DFT results

Task: estimate the one-shot HSE06 on r2SCAN+rVV10 orbitals and geometries result for free-standing TiO₂(100) (α-PbO₂-type parent phase, Pbcn, No. 60, thickness of 2 cation layers) (indices in the a, b, c = 4.5, 5.5, 4.9 Å setting, adsorbate-free) (remark: not checked against measurements; the film left that phase as it relaxed, and what it became depends on the search; these methods wrongly put other TiO2 phases below rutile).
Answer: energy relative to bulk rutile (P42/mnm) 970.3 meV per cation